First-principles data

Ni substituting for Si at the coincidence interface of Si-terminated NiSi2(111) with Ti-terminated TiN(111), substituting on the most open Si site, one antisite atom per 0.88 nm², matched at 7:12 surface cells, rotated by 10.9°, TiN strained by -2.8% and -2.8% / DFT (r2SCAN) (remark: not checked against measurements; an idealized interface, with no sites tried inside the TiN) / segregation energy from substitutional solution in the NiSi2 bulk (negative when the solute is bound): 2.19 eV
Al substituting for Ni at the Σ5 (310)[001] symmetric tilt grain boundary in fluorite NiSi2, substituting for Ni 0.9 Å from the boundary plane, one solute atom per 0.92 nm² / DFT (r2SCAN) (remark: not checked against measurements) / segregation energy from substitutional solution in the NiSi2 bulk (negative when the solute is bound): -0.82 eV